DFT results

TASK run on C on O's site with added H near the interface of amorphous Al2O3 on β-Ga2O3(-201), interface 1, 0.8 Å deep in β-Ga₂O₃ (remark: one site in one model; one charge is only metastable; the passivant doesn't stay bonded at the defect; the defect moves or rebonds away from this site; includes a wider rearrangement of the stack; an unsure charge correction; the same calculation in HSE06 missed its lab check) finished: ε(+6/+5) − E_VBM(β-Ga₂O₃) = -0.12 eV
TASK run on near-interface O vacancy complexed with 2 H atoms at a-SiO₂/β-Ga₂O₃(-201), interface 1, 1.0 Å deep in β-Ga₂O₃ (remark: one site in one model; a metastable level in HSE06; the same calculation in HSE06 missed its lab check) finished: ε(+1/0) − E_VBM(β-Ga₂O₃) = 2.70 eV